Simulation summary

gas-phase reaction AlH(CH3)Cl → Al(CH2)Cl + H2 by RPBE//PBE0-D3(BJ) (remark: the same calculation in ωB97M-V missed its lab check on main-group barriers) => single-step activation enthalpy at 298 K 278.8 kJ/mol
a shorted capacitor of polar (Pca21) HfO2 (111) between Rh(111) electrodes, 6 cation planes thick, fcc Rh strained to fit the film, abrupt single-domain model, polarization counted from cubic fluorite, at the interface that the polarization points away from by r²SCAN+rVV10 (remark: not checked against measurements) => interfacial separation (outermost film cations to first electrode plane) 2.89 Å, out-of-plane buckling of the electrode's atomic layer adjacent to the film 0.12 Å, Bader charge per unit area of the electrode half nearer the interface 0.91 e/nm², avg. Bader charge, outermost film O -1.22 e, maximum protrusion of film oxygen beyond the film's outermost cations 0.99 Å
Zr–Cl bond in gas-phase ZrCl by ωB97M-V//ωB97X-D3(BJ) (remark: not checked against measurements; a ground state's spin is unsure; an atom's spin-orbit lowering may be too small) => ΔE_diss(0 K) 4.64 eV
addition of H2O to [SbCl3(OH)]⁻ with loss of H⁺ to form [SbCl3(OH)2]²⁻ in aqueous media by LC-ωPBE-D3(BJ)/SMD//B3LYP-D4 with no outer waters and a literature proton hydration energy (remark: the same calculation in ωB97M-V/SMD missed its lab check; the method's mean absolute error on like measurements is 4.1 log units) => acidity constant pK_a at 25 °C 10.6
amorphous Zn2SiO4, reaction Si-O + H2O → Si-OH + H-O of one molecule with one Si-O bond, at one 1.6 Å bond picked for a low transition state, with the attacked Si bonded to 4 O, and the leaving O to 1 Si and 1 Zn at an angle of 109° to the bond by PBE0-D3(BJ) on r²SCAN+rVV10 geometries (remark: a learned potential made the glass; the highest of 2 saddles) => calculated supercell bandgap at the Γ point in the transition state 4.90 eV
gaseous Ru(EtCp)2, name: bis(ethylcyclopentadienyl)ruthenium by B2GP-PLYP-D3(BJ)//ωB97X-D3(BJ) (remark: not checked against measurements) => adiabatic ionization energy 7.01 eV
adsorbed NF3 on bare Ru(0001), adsorbed without dissociation, 0.99/nm² by r²SCAN+rVV10 (remark: at best metastable, as a reacted form is lower in r2SCAN+rVV10) => substrate deformation energy E_def,sub 0.12 eV, E(adsorbate in adsorbed geometry) − E(relaxed free adsorbate) 0.06 eV, interaction energy (E_int) of the distorted fragments, adsorbate and surface -0.81 eV, nonlocal dispersion contribution to the adsorption energy -0.28 eV, ΔZPE of adsorption -0.02 eV, highest harmonic ν̃ of the adsorbate 699 cm-1
shorted FeCAP made of (111)-oriented Pca21 Hf0.5Zr0.5O2 and Ru(0001) electrodes, 6 cation planes thick, ordered alloy, hcp Ru strained to fit the film, abrupt single-domain model, polarization counted from cubic fluorite, with Y in place of all the outermost cations and 1/2 O removed for each outermost cation at its top interface, polarized away from the top interface by LDA on r²SCAN+rVV10 geometries (remark: not checked against measurements) => out-of-plane electric field Ez inside the film (negative if antiparallel to P) -3.4 MV/cm
gas-phase ion-pair formation e⁻ + GaMe(OSiH3) → GaMe⁺ + SiH3O⁻ + e⁻ by ωB97M-V//ωB97X-D3(BJ) (remark: not checked against measurements) => 0 K thermochemical threshold energy 7.70 eV
first-order saddle point along the gas-phase abstraction path from IrH(CO)4 + OH to Ir(CO)4 + H2O, along the doublet reaction coordinate by ωB97X-D3(BJ) => magnitude of the imaginary vibrational frequency 45 cm-1, q_Hirshfeld (first reactant fragment) 0.04 e, α minus β electron population on the first reactant's atoms 0.10
GaN(11-20) surface without adsorbates, reaction Zn (adatom) + Ga (top layer) → Zn (top layer) + Ga (adatom) (an adatom's exchange into the top layer), 1.14 nm² surface cell by transition-state theory on HSE06-D3(BJ)//r²SCAN+rVV10 (remark: not checked against measurements) => log10[k(700 °C)/s⁻¹] 3.0, log10[k(900 °C)/s⁻¹] 4.7, log10[k(1100 °C)/s⁻¹] 6.0
TiI2 + O channel of gas-phase TiOI2 dissociation by r²SCAN-D4//ωB97X-D3(BJ) (remark: not checked against measurements) => ΔE_diss(0 K) 6.79 eV